Simulation summary

Ta6Rh5Pt intermetallic (Immm, no. 71) / r2SCAN / stiffness matrix element C44: 123 GPa / stiffness matrix element C55: 138 GPa / stiffness matrix element C66: 121 GPa